delta-NW(11-20) slab, 7.1 Å thick film
functional: PW91
remark: doubtful: it includes the strain energy of another functional's geometry
surface formation energy: 1.88 J/m²